DFT results

Cu4SSeTe2 [P3m1]; MACE-MPA-0 (machine-learned potential); ΔEf: -0.10 eV per atom
HfO2 [P42/nmc], -1.5% biaxial strain in the (001) plane; SCAN (remark: doubtful); hole effective mass (harmonic mean over directions): 1.221 m0
RuNb3O8 [Immm], on the lattice of HfNb3O8; PBE; density of states within about 0.4 eV of the Fermi energy: 0.350 states/eV per atom
AlSc2N3 [Immm]; PBE; isotropic shear modulus μ (Hill approximation): 147.5 GPa; E_VRH: 357.9 GPa
Zn2MgO3 [Cmc2_1], (010) plane strained biaxially by +2%; PET-OMAD-S+D3(BJ) (machine-learned potential); cell volume per atom: 11.8 Å3/atom
SrPbZr2O6 [I-42m], +1.5% biaxial strain in the (001) plane; PBE (remark: doubtful); conduction-band effective mass: 0.50 m0
ordered W0.5Mo0.5O3 [Pmm2], (001) plane strained biaxially by +1.2%; PBE; length of lattice vector a: 3.836 angstrom; unit-cell edge length b: 7.625 angstrom; cell length c: 3.992 angstrom; theoretical density: 5.344 g cm⁻³; average nearest-neighbour interatomic distance: 1.837 angstrom; min. W–1NN distance: 1.773 angstrom
Mo2W2ZrHf [Imm2]; LDA; density of states within about 0.2 eV of the Fermi energy: 0.477 states/eV per atom